DFT results

According to r2SCAN, an O atom (bonded to 3 Zn; 3.18 Å from the defect) at an O vacancy with one H 2.4 Å away (charge -1; as H on metal; the missing O was bonded to 1 Ga and 3 Zn; the metals nearest to the vacant site are Zn at 1.6 Å, Ga at 1.8 Å, Zn at 2.0 Å, Zn at 2.5 Å and Zn at 3.5 Å) in amorphous GaZnO_x (Ga/Zn = 1/2) (remark: such values missed their lab check; a learned potential made the glass; metals trap two of the electrons, and in HSE06 such forms are almost never as stable as charge +1) has a ¹⁷O NMR quadrupolar coupling parameter C_Q of 4.89 MHz and an asymmetry parameter η of the electric field gradient tensor of 0.28.

According to HSE06 on r2SCAN geometries, an O atom (bonded to 1 In and 3 Zn; to 1 In and 2 Zn without the defect; 3.37 Å from the defect) at two interstitial H from a split H2 (charge 0; as one H on metal and a hydroxyl; the metals nearest to either H are Zn at 1.9 Å, In at 1.9 Å, Ga at 2.4 Å, In at 2.5 Å and Zn at 3.2 Å) in amorphous InGaZnO4 of low density (4.75 g/cm³) (remark: such values missed their lab check; a learned potential made the glass) has a ¹⁷O NMR quadrupolar coupling parameter C_Q of -1.18 MHz.

According to r2SCAN, an O atom (bonded to 3 Ga; 3.33 Å from the defect) at interstitial H (charge +1; as a hydroxyl; nearest metals Ga at 2.4 Å, Zn at 2.5 Å, Ga at 2.6 Å, Ga at 3.0 Å and Ga at 3.1 Å) in amorphous GaZnO_x (Ga/Zn = 2/1) (remark: such values missed their lab check; a learned potential made the glass) has a ¹⁷O NMR quadrupolar coupling parameter C_Q of 6.06 MHz and an asymmetry parameter η of the electric field gradient tensor of 0.51.

At the HSE06 on r2SCAN geometries level, an O atom (bonded to 3 In and 1 Ga; 2.27 Å from the defect) at interstitial H (charge -1; as a hydroxyl; nearest metals In at 2.4 Å, Ga at 2.6 Å, In at 2.6 Å, In at 2.7 Å and In at 2.8 Å) in amorphous InGaO_x (In/Ga = 3/1) (remark: such values missed their lab check; a learned potential made the glass; it may ionize in a larger cell; metals trap two of the electrons, and in HSE06 such forms are almost never as stable as charge +1) shows a ¹⁷O NMR quadrupolar coupling parameter C_Q of -3.21 MHz.

According to HSE06 on r2SCAN geometries, an O atom (bonded to 1 In and 3 Zn at 1.92 to 2.14 Å) in amorphous indium gallium zinc oxide with an atomic ratio of In:Ga:Zn = 1:3:6 (quenched, defect-free, sample ID 7) (remark: such values missed their lab check; a learned potential made the glass) has a ¹⁷O NMR quadrupolar coupling parameter C_Q of 3.42 MHz.

According to r2SCAN, an O atom (bonded to 2 In and 1 Ga; 3.68 Å from the defect) at interstitial H (charge +1; as a hydroxyl; nearest metals In at 2.4 Å, In at 2.4 Å, In at 3.0 Å, Ga at 3.1 Å and Ga at 3.1 Å) in amorphous In-Ga oxide (In:Ga = 2:1) (remark: such values missed their lab check; a learned potential made the glass) has a ¹⁷O NMR quadrupolar coupling parameter C_Q of 3.27 MHz and an asymmetry parameter η of the electric field gradient tensor of 0.57.

According to LAK on r2SCAN geometries, an O atom (bonded to 1 In and 3 Ga; 2.96 Å from the defect) at interstitial H (charge -1; as H on metal; nearest metals In at 1.7 Å, Ga at 1.8 Å, Ga at 2.5 Å, Zn at 3.1 Å and Ga at 3.4 Å) in amorphous indium gallium zinc oxide with an atomic ratio of In:Ga:Zn = 1:2:1 (remark: such values missed their lab check; a learned potential made the glass; usually not the lowest form at this charge; includes a lasting rearrangement of the glass) has a ¹⁷O NMR quadrupolar coupling parameter C_Q of -2.13 MHz.

According to LAK on r2SCAN geometries, an O atom (bonded to 3 In and 1 Zn; 3.28 Å from the defect) at interstitial H (charge +1; as a hydroxyl; nearest metals Zn at 2.4 Å, Zn at 2.4 Å, In at 2.5 Å, In at 2.6 Å and In at 2.7 Å) in amorphous In-Ga-Zn oxide (In:Ga:Zn = 2:1:3) (remark: such values missed their lab check; a learned potential made the glass) has a ¹⁷O NMR quadrupolar coupling parameter C_Q of 1.08 MHz.

According to r2SCAN, an O atom (bonded to 1 In and 3 Zn; 3.41 Å from the defect) at an O vacancy holding one H (charge +1; as H on metal; the missing O was bonded to 1 In and 3 Zn; nearest metals Zn at 2.1 Å, Zn at 2.2 Å, Zn at 2.4 Å, In at 2.4 Å and Zn at 3.1 Å) in amorphous InZnO_x (In/Zn = 1/5) (remark: such values missed their lab check; a learned potential made the glass) has a ¹⁷O NMR quadrupolar coupling parameter C_Q of 3.07 MHz and an asymmetry parameter η of the electric field gradient tensor of 0.66.

According to r2SCAN, an O atom (bonded to 1 In and 2 Ga at 1.88 to 2.17 Å) in amorphous indium gallium zinc oxide with an atomic ratio of In:Ga:Zn = 1:4:1 (quenched, defect-free, sample ID 7) (remark: such values missed their lab check; a learned potential made the glass) has a ¹⁷O NMR quadrupolar coupling parameter C_Q of 5.38 MHz and an asymmetry parameter η of the electric field gradient tensor of 0.49.

According to r2SCAN, an O atom (neighbours Ga at 1.87 Å (which has 4 O), In at 2.11 Å (5 O), In at 2.19 Å (6 O); 2.53 Å from the defect) at an O vacancy (charge +2; the missing O was bonded to 3 Ga; nearest metals Ga at 1.9 Å, Ga at 2.2 Å, Ga at 2.6 Å, In at 2.8 Å and Ga at 3.1 Å) in amorphous InGaO_x (In/Ga = 1/2) (remark: such values missed their lab check; a learned potential made the glass; includes a lasting rearrangement of the glass) has a ¹⁷O NMR quadrupolar coupling parameter C_Q of 4.44 MHz and an asymmetry parameter η of the electric field gradient tensor of 0.18.

According to r2SCAN, an O atom (of a hydroxyl; neighbours Ga at 1.88 Å (which has 5 O), Ga at 1.95 Å (4 O); H at 0.993 Å; 0.99 Å from the defect) at an O vacancy with two H 4.0 and 5.8 Å away (charge +2; as one H on metal and a hydroxyl; the missing O was bonded to 3 Ga; the metals nearest to the vacant site are Ga at 2.1 Å, Ga at 2.2 Å, Ga at 2.6 Å, Ga at 2.8 Å and Ga at 3.0 Å) in amorphous InGaO_x (In/Ga = 1/5) (remark: such values missed their lab check; a learned potential made the glass; includes a lasting rearrangement of the glass; the sign means little, as η is near 1) has a ¹⁷O NMR quadrupolar coupling parameter C_Q of 4.88 MHz and an asymmetry parameter η of the electric field gradient tensor of 0.92.